DFT results

At the r2SCAN level, Y2Ag2In3 (C2/m) shows a calculated E_gap of 0.00 eV.
At the HSE06 level, Ca2Ag3AsO6 (C2/m) shows a calculated E_gap of 2.28 eV.
According to HSE06, FePO4 (Pna21) has a calculated E_gap of 4.38 eV.
At the HSE06 level, C26H38CuN4O8 (P1) shows a calculated E_gap of 4.14 eV.
According to r2SCAN+rVV10, Rb2Sc2PaSe6 (C2/m) has a calculated E_gap of 0.45 eV.
At the HSE06 level, KCu3F6 (P1) shows a calculated E_gap of 0.00 eV.
At the r2SCAN level, Ta4C2N (R-3m) shows a calculated E_gap of 0.00 eV.
At the r2SCAN+rVV10 level, CsKTlCl3 (P21/m) shows a calculated E_gap of 3.60 eV.